DFT results

* LaAuIn (No. 189): the RPA on formation and cohesion (on PBEsol's orbitals) (remark: from fcc In) formation energy by the RPA -0.77 eV per atom